When the Ru interstitial (Ru_i) in monoclinic ZrO2 is calculated with DD-RSH-CAM (remark: a lower state may be missing; this method missed its lab check), the lowest stable defect charge state is -2 e. When Ru at the Ti position (RuTi) in TiZrPb2O6 (R3m) is calculated with DD-RSH-CAM (remark: a charge may not be stable; the carriers may be the host's own), the lowest stable defect charge state is -4 e. When the Mg interstitial (Mg_i) in α-SnO is calculated with r2SCAN+rVV10 with HSE06 band edges (remark: a lower state may be missing; a further charge may be stable; this method missed its lab check), the lowest stable defect charge state is 0.00 e. We ran r2SCAN+rVV10 with HSE06 band edges on Ru at the W position (RuW) in 2H-WSe2 (P63/mmc) (remark: a lower state may be missing) and found that its lowest stable defect charge state is -1 e. When the B interstitial (B_i) in sinoite (Si2ON2) is calculated with r2SCAN with HSE06 band edges (remark: a lower state may be missing; a charge may not be stable; the carriers may be the host's own), the lowest stable defect charge state is -3 e. We ran HSE06 on the Cl interstitial (Cl_i) in yttrium aluminum garnet (Al5Y3O12) (remark: a lower state may be missing; a further charge may be stable; the guest may have taken a host atom's site; this method missed its lab check) and found that its lowest stable defect charge state is -1 e. When Fe at the Al position (FeAl) in alpha-AlF3 is calculated with HSE06 (remark: a further charge may be stable; this method missed its lab check), the lowest stable defect charge state is -1 e. We ran DD-RSH-CAM on Mo at the B position (MoB) in Al7BN8 (Cm) (an ordered alloy) (remark: the carriers may be the host's own; a charge may not be stable) and found that its lowest stable defect charge state is -3 e. We ran DD-RSH-CAM on Co on Y's site in YAl3N4 (Cm) (an ordered alloy) (remark: this method missed its lab check) and found that its lowest stable defect charge state is -1 e. We ran HSE06 on interstitial Mn in monoclinic HfO2 (P21/c) (remark: a lower state may be missing; this method missed its lab check) and found that its lowest stable defect charge state is -1 e. When I at the Si position (ISi) in FeSi-type RuSi is calculated with HSE06 (remark: a further charge may be stable; this method missed its lab check), the lowest stable defect charge state is 0.00 e. We ran DD-RSH-CAM on the Mo interstitial (Mo_i) in InP (remark: a lower state may be missing; a further charge may be stable; this method missed its lab check) and found that its lowest stable defect charge state is 0.00 e. When F at the S position (FS) in 2H-MoS2 (P63/mmc) is calculated with DD-RSH-CAM (remark: a charge may not be stable; this method missed its lab check), the lowest stable defect charge state is -1 e. When Y at the C position (YC) in 4H-SiC (on the 2a site with 4 Si neighbours at a mean 1.89 Å) is calculated with r2SCAN with HSE06 band edges (remark: a further charge may be stable; this method missed its lab check), the lowest stable defect charge state is -1 e. When substitutional Pt (PtC) in C (Fd-3m) is calculated with HSE06 (remark: a charge may not be stable), the lowest stable defect charge state is -2 e. When Sb at the Se position (SbSe) in As2Se3 (C2/m) (on the 4i site with 3 As neighbours at a mean 2.58 Å) is calculated with r2SCAN+rVV10 with HSE06 band edges (remark: this method missed its lab check), the lowest stable defect charge state is -1 e. We ran DD-RSH-CAM on Ge on Ga's site in zinc-blende GaP (F-43m) (remark: a lower state may be missing; a charge may not be stable; a further charge may be stable; this method missed its lab check) and found that its lowest stable defect charge state is -1 e. We ran DD-RSH-CAM on Co at the Mg position (CoMg) in MgO (remark: this method missed its lab check) and found that its lowest stable defect charge state is -1 e. We ran DD-RSH-CAM on Cd at the Ge position (CdGe) in GeSi3 (P-4m2) (an ordered alloy) (remark: a charge may not be stable; a further charge may be stable; this method missed its lab check) and found that its lowest stable defect charge state is -2 e. We ran HSE06 on Cr at the Cd position (CrCd) in wurtzite CdS (remark: this method missed its lab check) and found that its lowest stable defect charge state is 0.00 e. We ran HSE06 on the Ru interstitial (Ru_i) in zinc-blende AlP (F-43m) (remark: a lower state may be missing; a charge may not be stable; a further charge may be stable; this method missed its lab check) and found that its lowest stable defect charge state is -2 e. We ran HSE06 on Mo at the Nb position (MoNb) in B-Nb2O5 (remark: a charge may not be stable) and found that its lowest stable defect charge state is -3 e. We ran DD-RSH-CAM on P at the Al position (PAl) in AlN (remark: a charge may not be stable; a further charge may be stable) and found that its lowest stable defect charge state is -4 e. We ran DD-RSH-CAM on Mn at the In position (MnIn) in c-In2O3 (on the 24d site with 6 O neighbours at a mean 2.19 Å) (remark: a lower state may be missing; a further charge may be stable; this method missed its lab check) and found that its lowest stable defect charge state is 0.00 e. When Sn at the Cu position (SnCu) in cuprite Cu2O is calculated with HSE06 (remark: a charge may not be stable), the lowest stable defect charge state is -1 e. We ran HSE06 on Zn on W's site in 2H-WS2 (P63/mmc) (remark: a lower state may be missing) and found that its lowest stable defect charge state is -2 e. We ran HSE06 on Na at the Cd position (NaCd) in wurtzite CdSe (P63mc) (remark: not checked against measurements) and found that its lowest stable defect charge state is -1 e. When Hf at the Si position (HfSi) in β-Si3N4 is calculated with HSE06 (remark: a charge may not be stable; a further charge may be stable; the carriers may be the host's own), the lowest stable defect charge state is -4 e. We ran HSE06 on O at the Se position (OSe) in cristobalite-like GeSe2 (I-42d) (remark: a charge may not be stable; a further charge may be stable; the carriers may be the host's own) and found that its lowest stable defect charge state is -2 e. When Co at the Si position (CoSi) in zinc-blende GeSi is calculated with r2SCAN with HSE06 band edges (remark: this method missed its lab check), the lowest stable defect charge state is -1 e. When the Fe interstitial (Fe_i) in alpha-Al2O3 is calculated with r2SCAN with HSE06 band edges (remark: a lower state may be missing; a further charge may be stable), the lowest stable defect charge state is -2 e. We ran r2SCAN with HSE06 band edges on Bi on Al's site in InAl7N8 (Cm) (an ordered alloy, on the 2a site with 4 N neighbours at a mean 1.91 Å) (remark: a charge may not be stable) and found that its lowest stable defect charge state is -1 e.